First-principles data

## Mo2Cu intermetallic in I4/mmm
TPSS results
theoretical bandgap energy: 0.00 eV